Computed values

| Formula | System | Method | Remark | Result |
|---|---|---|---|---|
| the aqueous cleavage of the Si-N bond of Si(NH2)3-NHSiF3 (a cluster model of silicon nitride) by HF with H3O⁺ | 3 further explicit waters, etchant at 1 mol/L, its parts already together, associative path | ωB97M-V/SMD//B3LYP-D4 | this method missed its lab check; no saddle was found, so a constrained structure stands in for it | Gibbs energy of the first transition state relative to the separated reactants (Si-F forms and 2 H transfers, 25 °C) -16.0 kJ/mol |
| hexagonal boron nitride | V_B–O_N complex, at the measured lattice, charge 0, spin 1, about C2v symmetry, nucleus: B with 3 N at 1.40 to 1.45 Å, 1.4 Å from the atom with the most spin, mean of 2 alike | DFT-HSE06 | - | quadrupole coupling eQVzz/h of ¹¹B 3.48 MHz; field-gradient asymmetry η 0.18; net spin on the atom (in its Voronoi cell) 0.006 electrons; net s spin on the atom (in its PAW sphere) -0.002 electrons; net p spin on the atom (in its PAW sphere) -0.002 electrons |
| bare Co(0001) | ordered monolayer of the thiol C6H5F9S (R-SH → RS* + ½ H2, R = 1H,1H,2H,2H-perfluorohexyl), 3.17 molecules per nm², 1 per cell | optB88-vdW on rev-vdW-DF2 geometries | not checked against measurements | reaction energy per molecule (from the uncoated surface and the gas, negative if favourable) -2.28 eV |
| fluorinated α-Al₂O₃(0001) (5.1 nm⁻² terminal F, 5.1 nm⁻² bridging F) | etch step *AlF2 + *O + HF(g) + H2O(g) → *AlF2-F + *O-H + H2O(g) (HF splitting its H-F bond over AlF2 and O, with H2O as the proton's relay), 1.37 nm² cell | HSE06-D3(BJ)//r2SCAN+rVV10 | not checked against measurements | reaction energy (from the separated reactants to the separated products, at the best site found) -0.66 eV |